Computed values

At the SOGGA level, neutral C<sub>i</sub> in La<sub>3</sub>YGa<sub>4</sub> [P4/mmm] (supercell of 32 atoms) shows a density of states within about 0.4 eV of the Fermi energy of 0.639 states/eV per atom.
According to PET-OMat-S (machine-learned potential), Cu<sub>2</sub>CoSiO<sub>5</sub> [C2/m] has a bulk modulus B of 108 GPa.
According to r2SCAN meta-GGA, the (110) surface of CrPd4Au4 [I4/mmm] (11.9 Å film) (remark: not the ground state) has an electron work function of 5.07 eV.
According to r2SCAN+D3(BJ)-ATM, N<sub>S</sub> (site 8 of 9) in a sheet of W<sub>2</sub>Mo<sub>3</sub>S<sub>9</sub>Se (11.1% N doping) (remark: doubtful) has an electron work function of 5.87 eV.